{"compound": "surface reaction HF* + O* → OH* + F* on the Mo(321) surface", "method": "harmonic transition-state theory on rev-vdW-DF2", "remark": "this method missed its lab check on barriers", "base-10 logarithm of the per-site forward rate constant in s⁻¹ at 200 °C and unit coverages": 12.0, "base-10 logarithm of the per-site forward rate constant in s⁻¹ at 300 °C and unit coverages": 12.0, "base-10 logarithm of the per-site forward rate constant in s⁻¹ at 400 °C and unit coverages": 11.9, "common logarithm of the rate constant of the back reaction in s⁻¹ per site, at 300 °C and unit coverages": 1.2}
{"compound": "loss of one H atom from adsorbed CCHCCH2O to the Ru(10-11) surface, leaving CCHCCHO* and H*", "method": "harmonic transition-state theory on optB88-vdW//rev-vdW-DF2", "remark": "the same calculation in rev-vdW-DF2 missed its lab check on barriers", "log10(k1/s⁻¹), forward step, T = 200 °C": 9.2, "log10(k1/s⁻¹), forward step, T = 300 °C": 9.9, "log10(k1/s⁻¹), forward step, T = 400 °C": 10.5, "common logarithm of the rate constant of the back reaction in s⁻¹ per site, at 300 °C and unit coverages": 5.1}
{"compound": "breakdown of CH2C already adsorbed on iridium (111) into CH2* and adsorbed C", "method": "harmonic transition-state theory on RPBE//rev-vdW-DF2", "remark": "further bonds break past the saddle", "log10(k1/s⁻¹), forward step, T = 200 °C": -6.8, "log10(k1/s⁻¹), forward step, T = 300 °C": -3.3, "log10(k1/s⁻¹), forward step, T = 400 °C": -0.8, "common logarithm of the rate constant of the back reaction in s⁻¹ per site, at 300 °C and unit coverages": 2.6}
{"compound": "dissociation of adsorbed NO into adsorbed N and O on Si-terminated Mo3Si(110)", "method": "harmonic transition-state theory on r2SCAN+rVV10//rev-vdW-DF2", "remark": "the same calculation in rev-vdW-DF2 missed its lab check on barriers; the saddle has no imaginary mode on a rigid slab", "log10(k1/s⁻¹), forward step, T = 200 °C": 10.1, "log10(k1/s⁻¹), forward step, T = 300 °C": 10.4, "log10(k1/s⁻¹), forward step, T = 400 °C": 10.6, "common logarithm of the rate constant of the back reaction in s⁻¹ per site, at 300 °C and unit coverages": -8.3}
{"compound": "loss of one H atom from adsorbed CH3NC(CH3)NCH to the Rh(111) surface, leaving CH3NC(CH3)NC* and H*", "method": "harmonic transition-state theory on rev-vdW-DF2", "remark": "this method missed its lab check on barriers; no saddle, as the path falls straight to the products", "log10(k1/s⁻¹), forward step, T = 200 °C": 8.0, "log10(k1/s⁻¹), forward step, T = 300 °C": 8.9, "log10(k1/s⁻¹), forward step, T = 400 °C": 9.6, "common logarithm of the rate constant of the back reaction in s⁻¹ per site, at 300 °C and unit coverages": 5.7}
{"compound": "the reaction CH3N(CH2)CH2CH(CH3)O* + O* → CH3N(CH)CH2CH(CH3)O* + OH* on Ni(111)", "method": "harmonic transition-state theory on optB88-vdW//rev-vdW-DF2", "remark": "the same calculation in rev-vdW-DF2 missed its lab check on barriers", "base-10 logarithm of the per-site forward rate constant in s⁻¹ at 200 °C and unit coverages": 0.6, "base-10 logarithm of the per-site forward rate constant in s⁻¹ at 300 °C and unit coverages": 2.8, "base-10 logarithm of the per-site forward rate constant in s⁻¹ at 400 °C and unit coverages": 4.4, "common logarithm of the rate constant of the back reaction in s⁻¹ per site, at 300 °C and unit coverages": 3.2}
{"compound": "the reaction N2* → 2 N* on Si-terminated NiSi2(111)", "method": "harmonic transition-state theory on optB88-vdW//rev-vdW-DF2", "remark": "the same calculation in rev-vdW-DF2 missed its lab check on barriers; the surface itself rearranges; a much lower path may exist", "log10(k1/s⁻¹), forward step, T = 200 °C": -17.8, "log10(k1/s⁻¹), forward step, T = 300 °C": -13.1, "log10(k1/s⁻¹), forward step, T = 400 °C": -9.8, "common logarithm of the rate constant of the back reaction in s⁻¹ per site, at 300 °C and unit coverages": -1.1, "common logarithm of the reaction probability per molecule striking the surface from the gas at 300 °C": -25.2}
{"compound": "the reaction AlI* + H* → Al* + HI* on Cu(111)", "method": "harmonic transition-state theory on r2SCAN+rVV10//rev-vdW-DF2", "remark": "the same calculation in rev-vdW-DF2 missed its lab check on barriers; no saddle, and the path may rise further", "base-10 logarithm of the per-site forward rate constant in s⁻¹ at 200 °C and unit coverages": -7.5, "base-10 logarithm of the per-site forward rate constant in s⁻¹ at 300 °C and unit coverages": -3.5, "base-10 logarithm of the per-site forward rate constant in s⁻¹ at 400 °C and unit coverages": -0.7}